Simulation summary

Q: What does r2SCAN give for Dy<sub>8</sub>O<sub>27</sub>Si<sub>8</sub> (P2/m)?
A: The bulk modulus B<sub>0</sub> is 151 GPa.